First-principles data

Calculations on the oxidation of the Ge–Si bond in the SiGe cluster model Ge(SiH3)F2-SiH3 by HO2⁻ in water (3 more waters included explicitly, 1 mol dm⁻³ etchant, oxidation proceeds stepwise) with r2SCAN-D4/SMD//B3LYP-D4 (remark: this method missed its lab check) yield a Gibbs energy of the reactant complex relative to the separated reactants (25 °C) of 8.6 kJ/mol, a Gibbs energy of the first intermediate relative to the separated reactants (adduct, 25 °C) of 2.4 kJ/mol, a Gibbs energy of the second transition state relative to the separated reactants (Si-O forms and Ge-O breaks, 25 °C) of 12.3 kJ/mol, a Gibbs energy of the second intermediate relative to the separated reactants (with the bond whole, 25 °C) of -12.4 kJ/mol, a Gibbs energy of the third intermediate relative to the separated reactants (with the bond broken and nothing in its place, 25 °C) of -42.7 kJ/mol and a Gibbs energy of the fourth transition state relative to the separated reactants (Ge-O forms and O-O breaks, 25 °C) of -33.1 kJ/mol.
With PBE0-D3(BJ)/SMD//B3LYP-D4, we obtain for the aqueous oxidation of the Si-H bond of SiH(GeH3)2-H (a cluster model of SiGe) by peracetic acid with HF (3 further explicit waters, etchant at 1 mol/L, its parts already together, one-step oxidation) (remark: this method missed its lab check) a Gibbs energy of the reactant complex relative to the separated reactants (25 °C) of 22.5 kJ/mol, a Gibbs energy of the transition state relative to the separated reactants (Si-O forms, H-O forms, Si-H breaks, O-O breaks and 4 H transfers, 25 °C) of 118.3 kJ/mol and a Gibbs energy of the product complex relative to the separated reactants (25 °C) of -393.5 kJ/mol.